Computed values

When monoclinic Zr<sub>2</sub>Ta<sub>2</sub>C<sub>3</sub>(001) surface in #12 is calculated with RPA, on RPBE's structures, the adsorption energy of CO in the random phase approximation is -2.47 eV.
We ran RPA, on RPBE's structures on rhombohedral Zr<sub>3</sub>Ga<sub>2</sub>N<sub>2</sub>(0001) surface in #166 (sites: 2) and found that its adsorption energy of CO in the random phase approximation is -0.03 eV.
We ran the study of adsorption in the RPA (on RPBE's orbitals and r²SCAN's structures) on cubic PtBiSb(100) surface in #198 (sites: 2) and found that its adsorption energy of CO in the random phase approximation is -0.51 eV.
We ran RPA, on RPBE's structures on the (001) surface of ScMg2Ir2 in I4/mmm (sites: 2) and found that its adsorption energy of CO in the random phase approximation is -0.19 eV.
We ran RPA, on RPBE's structures on trigonal Ni<sub>2</sub>In<sub>2</sub>Sn(11-20) surface in #156 (sites: 2) and found that its adsorption energy of CO in the random phase approximation is -0.85 eV.
When orthorhombic NiAg<sub>2</sub>Zn<sub>5</sub>(100) surface in #38 (sites: 2) is calculated with RPA, on RPBE's structures (remark: relaxed again to a volume 15% larger than its try's), the adsorption energy of CO in the random phase approximation is -1.01 eV.
We ran the study of adsorption in the RPA (on RPBE's orbitals and r²SCAN's structures) on the (001) surface of KIr2Si2 in I4/mmm (sites: 1) and found that its adsorption energy of CO in the random phase approximation is -0.10 eV.
We ran RPA, on RPBE's structures on rhombohedral ZnAlAsSe(11-20) surface in #160 (sites: 1) (remark: relaxed again to a volume 10% larger than its try's) and found that its adsorption energy of CO in the random phase approximation is -0.28 eV.
When the (111) surface of ScZr5N6 in C2/m is calculated with RPA, on RPBE's structures, the adsorption energy of CO in the random phase approximation is -1.68 eV.
When rhombohedral Ni<sub>3</sub>Ga<sub>2</sub>Si<sub>3</sub>(0001) surface in #166 (sites: 2) is calculated with RPA, on RPBE's structures, the adsorption energy of CO in the random phase approximation is -0.30 eV.
We ran RPA, on RPBE's structures on tetragonal TiW<sub>2</sub>Au(001) surface in #131 and found that its adsorption energy of CO in the random phase approximation is -2.41 eV.
We ran RPA, on RPBE's structures on rhombohedral Ni<sub>3</sub>InSbS<sub>2</sub>(0001) surface in #166 (sites: 2) and found that its adsorption energy of CO in the random phase approximation is -0.20 eV.
We ran RPA, on RPBE's structures on tetragonal ReIrAl<sub>3</sub>(001) surface in #141 (sites: 2) and found that its adsorption energy of CO in the random phase approximation is -0.42 eV.
When cubic ThPd<sub>3</sub>(111) surface in #221 (sites: 2) is calculated with RPA, on RPBE's structures, the adsorption energy of CO in the random phase approximation is -0.52 eV.
When orthorhombic ZrPd<sub>2</sub>Pt(001) surface in #63 (sites: 2) is calculated with RPA, on RPBE's structures, the adsorption energy of CO in the random phase approximation is -1.08 eV.
We ran RPA, on RPBE's structures on the (010) surface of ScTiRu4Al4 in Cmmm (sites: 2) and found that its adsorption energy of CO in the random phase approximation is -0.32 eV.
We ran RPA, on RPBE's structures on orthorhombic KAg<sub>2</sub>Au<sub>3</sub>(111) surface in #65 (sites: 2) (remark: relaxed again to an a axis 7% longer than its try's) and found that its adsorption energy of CO in the random phase approximation is -0.14 eV.
We ran RPA, on RPBE's structures on cubic Ni<sub>3</sub>ZnN(100) surface in #221 (sites: 1) and found that its adsorption energy of CO in the random phase approximation is -1.74 eV.
We ran the study of adsorption in the RPA (on RPBE's orbitals and r²SCAN's structures) on trigonal Ca<sub>2</sub>BeZn<sub>3</sub>P<sub>4</sub>(0001) surface in #164 (sites: 1) and found that its adsorption energy of CO in the random phase approximation is -0.35 eV.
We ran RPA, on RPBE's structures on cubic PdSbP(100) surface in #198 (sites: 2) and found that its adsorption energy of CO in the random phase approximation is -0.03 eV.
We ran RPA, on RPBE's structures on the (111) surface of NiZnSb in F-43m (sites: 2) and found that its adsorption energy of CO in the random phase approximation is -1.26 eV.
When tetragonal Cu<sub>2</sub>AuBe<sub>2</sub>(001) surface in #139 (sites: 2) is calculated with RPA, on RPBE's structures, the adsorption energy of CO in the random phase approximation is -0.61 eV.
When the (001) surface of B11 TiAg in P4/nmm (sites: 2) is calculated with RPA, on RPBE's structures, the adsorption energy of CO in the random phase approximation is -0.01 eV.
We ran RPA, on RPBE's structures on the (11-20) surface of HfTi2Ru3 in P-3m1 (sites: 2) and found that its adsorption energy of CO in the random phase approximation is -1.85 eV.
We ran the study of adsorption in the RPA (on RPBE's orbitals and r²SCAN+rVV10's structures) on the (10-1) face of monoclinic AgBi<sub>2</sub>O<sub>2</sub>(PO<sub>4</sub>) in #4 (sites: 1) and found that its adsorption energy of CO in the random phase approximation is -0.59 eV.
When rhombohedral AgTaO<sub>3</sub>(0001) surface in #148 (sites: 1) is calculated with RPA, on RPBE's structures, the adsorption energy of CO in the random phase approximation is -0.37 eV.
When hexagonal Pt<sub>3</sub>Cu<sub>5</sub>(0001) surface in #194 (sites: 2) is calculated with RPA, on RPBE's structures, the adsorption energy of CO in the random phase approximation is -1.15 eV.
When orthorhombic CrGaB(010) surface in #63 (sites: 2) is calculated with RPA, on RPBE's structures, the adsorption energy of CO in the random phase approximation is -0.16 eV.
When rhombohedral ordered Ta<sub>0.5</sub>Nb<sub>0.5</sub>C(10-14) surface in #166 (sites: 2) is calculated with RPA, on RPBE's structures, the adsorption energy of CO in the random phase approximation is -0.56 eV.
When cubic YAg(110) surface in #221 (sites: 2) is calculated with RPA, on RPBE's structures, the adsorption energy of CO in the random phase approximation is -1.10 eV.
When the (001) surface of Rh6InAl4Sn in Pmmm (sites: 2) is calculated with RPA, on RPBE's structures, the adsorption energy of CO in the random phase approximation is -0.13 eV.
When orthorhombic Y<sub>4</sub>Ni<sub>3</sub>Ge(001) surface in #25 is calculated with RPA, on RPBE's structures, the adsorption energy of CO in the random phase approximation is -1.54 eV.